With r2SCAN, we obtain for a dilute Sb dopant in Ti$_{2}$GeSi$_{3}$ [Pmmn, No. 59] a heat of solution of Sb of 1.39 eV, a heat of solution of Sb at saturation of 1.39 eV and a change of volume by one atom of Sb of 11.0 Å³.

With r2SCAN, we obtain for a dilute Sb dopant in PtSi$_{2}$ [Pnnm, No. 58] a heat of solution of Sb of 0.46 eV, a heat of solution of Sb at saturation of 0.63 eV and a change of volume by one atom of Sb of 9.2 Å³.

Calculations on a dilute Sb dopant in τ-Co$_{21}$Al$_{2}$B$_{6}$ with r2SCAN yield a heat of solution of Sb of 0.04 eV, a heat of solution of Sb at saturation of 0.23 eV and a change of volume by one atom of Sb of 4.8 Å³.